Calculations on an inhibitor layer of HCOOH (bound by HCOOH + OH* → CHO2* + H2O) on amorphous HfO2 with 6.7×10¹⁴ OH/cm² (surface cell area 1.19 nm²) with rev-vdW-DF2//r2SCAN+rVV10 (remark: r2SCAN+rVV10 missed its lab check on layers' densities and losses; one patch of a glass that a learned potential made) yield a ΔE_rxn per added molecule, 5 → 5.9 nm⁻² of -0.04 eV and a ΔE_rxn per added molecule, 5.9 → 6.7 nm⁻² of 0.26 eV.

Calculations on an inhibitor layer of butanethiol (bound by BuSH → C4H9S* + ½ H2) on bare (111) face of copper (surface cell area 1.48 nm²) with RPBE//r2SCAN+rVV10 (remark: r2SCAN+rVV10 missed its lab check on layers' densities and losses) yield a ΔE_rxn per added molecule, 0 → 0.7 nm⁻² of -0.04 eV, a ΔE_rxn per added molecule, 0.7 → 1.3 nm⁻² of -0.10 eV, a ΔE_rxn per added molecule, 1.3 → 2 nm⁻² of 0.24 eV, a ΔE_rxn per added molecule, 2 → 2.7 nm⁻² of -0.04 eV, a ΔE_rxn per added molecule, 2.7 → 3.4 nm⁻² of -0.02 eV and a ΔE_rxn per added molecule, 3.4 → 4 nm⁻² of 0.14 eV.

With r2SCAN+rVV10 on rev-vdW-DF2 geometries, we obtain for an ordered monolayer of the silanetriol C12H28O3Si (O-H* + R-Si(OH)3 → O-Si(OH)2R* + H2O, R = dodecyl) on hydroxylated α-Al2O3(0001), with 15.3 bridging OH per nm² (remark: not checked against measurements; the silanes aren't cross-linked; a small difference, which magnifies errors) an incremental reaction energy per added molecule (3.41 → 5.11 nm⁻², negative if exothermic) of 0.0 eV.

With RPBE//r2SCAN+rVV10, we obtain for an inhibitor layer of hexamethyldisilazane (bound by SiMe3(NHSiMe3) → Si2C6H18N* + ½ H2) on bare (110) face of tungsten (surface cell area 1.48 nm²) (remark: r2SCAN+rVV10 missed its lab check on layers' densities and losses; a molecule has in effect broken; its electronic state is in doubt) a ΔE_rxn per added molecule, 2 → 2.7 nm⁻² of 1.14 eV.

Calculations on an inhibitor layer of octylphosphonic acid (bound by OctPO3H2 + OH* → PC8H18O3* + H2O) on amorphous SiO2 with 4.1 OH per nm² (1.45 nm² cell) with optB88-vdW//r2SCAN+rVV10 (remark: r2SCAN+rVV10 missed its lab check on layers' densities and losses; one patch of a glass that a learned potential made; the slab has a lower form) yield a ΔE_rxn per added molecule, 0 → 0.7 nm⁻² of -1.49 eV, a ΔE_rxn per added molecule, 0.7 → 1.4 nm⁻² of -1.22 eV, a ΔE_rxn per added molecule, 1.4 → 2.1 nm⁻² of -0.95 eV, a ΔE_rxn per added molecule, 2.1 → 2.8 nm⁻² of -1.16 eV, a ΔE_rxn per added molecule, 2.8 → 3.4 nm⁻² of -0.55 eV and a ΔE_rxn per added molecule, 3.4 → 4.1 nm⁻² of -1.24 eV.